Within optB88-vdW, La2PTe (P4/mmm) is found to have a formation energy referenced to the Fm3̄m phases of LaTe and LaP of 50.02 meV/atom.